Calculated properties

[r²SCAN] a C vacancy near the interface of SiO2 on 4H-SiC(11-20), 5.3 Å into the 4H-SiC from interface 2, at a site bonded to 4 Si (remark: one site in one model; the same calculation in HSE06 missed its lab check): E_t − E_v (+2/+1), 4H-SiC = 1.12 eV, E_t − E_v (+1/0), 4H-SiC = 1.31 eV, E_t − E_v (0/-2), 4H-SiC = 2.35 eV